r2SCAN+rVV10 gives C18H16O5 [P-1] an E_form of -0.2 eV/atom.
r2SCAN meta-GGA predicts that NaNpTiO5 [C2/c] has a cell volume per atom of 16 Å3/atom.
r2SCAN+rVV10 predicts that AlPSe4 [C2/c] has a shear elastic modulus of 7.4 GPa, a Young's modulus E of 18.9 GPa, a Poisson ratio of 0.28, a calculated density of 3.70 g/cm^3, a hydrostatic bulk modulus of 11.9 GPa and a universal anisotropy index A^U of 7.2.
r2SCAN+rVV10 shifted to the HSE06 gap predicts that CsTiSe2S [P-1] has a refractive index n for 589 nm light polarised nearly perpendicular to (010) of 2.46, a n(589 nm) at 5° from c of 2.97 and an index of refraction at 589 nm along a principal axis tilted 25° from a of 4.79.
r2SCAN+rVV10 gives La4As2PTe [P2/m] a bulk modulus B of 71 GPa.
r2SCAN+U gives La4CuMn3O12 [P-1] a La 5d partial density of states at the Fermi level per eV per La atom of 0.005, a La 4f partial density of states at the Fermi level per eV per La atom of 0.002, a Cu 3d partial density of states at the Fermi level per eV per Cu atom of 0.23, a Mn 3d partial density of states at the Fermi level per eV per Mn atom of 0.19 and an O 2p partial density of states at the Fermi level per eV per O atom of 0.039.
r2SCAN+U shifted to the HSE06 gap gives BaMn2(PO4)2 [I4_1/acd] a photon energy at which the direct absorption coefficient reaches 1 μm⁻¹ of 5.90 eV, a calculated absorption onset energy minus bandgap of 0.48 eV, a photon energy at which the direct absorption coefficient reaches 10 μm⁻¹ of 7.16 eV, a linear absorption coefficient (direct transitions, 589 nm) of 0.00 per μm and a photovoltaic efficiency limit of a 0.5 μm film from direct optical transitions of 0.0 %.
r2SCAN meta-GGA predicts that CaPdPt3B [P6/mmm] has an E_form of -0.7 eV/atom.